compound; space group; theory; remark; energy of mixing from AlB2 and GaB2 in the P6/mmm structure [meV/atom]
orthorhombic ordered Al0.75Ga0.25B2; Fmmm, orthorhombic; HSE06 hybrid DFT; doubtful: it includes the strain energy of another functional's geometry; 13.73